Simulation summary

inward diffusive transport of F at the mixed Si–Ti termination of TiSi(210), axes b < c < a, the most weakly bound atom of an adsorbed layer of 5.1 F atoms/nm² (5 per cell), with the others left on the surface, from its most stable site up to 2.15 Å deep to that 2.15 to 4.3 Å deep
functional: r2SCAN+rVV10 + harmonic transition-state theory on rescaled rev-vdW-DF2 geometries and vibrations
remark: not checked against measurements
rate constant at 200 °C expressed as log₁₀(k/s⁻¹): -5.0
rate constant at 300 °C expressed as log₁₀(k/s⁻¹): -1.9
rate constant at 400 °C expressed as log₁₀(k/s⁻¹): 0.3